Simulation summary

[r2SCAN] AlInB8P6Sb4 (Pm) (remark: doubtful: it includes the strain energy of another functional's geometry): E_mix (ref. InB4P3Sb2 and AlB4P3Sb2, both R3m) = -2.556 meV/atom